Computed values

Hf2ZrTaSe8, nanosheet, -1% uniaxial strain in its plane, at right angles to a shortest lattice vector by WC → work function Φ 5.15 eV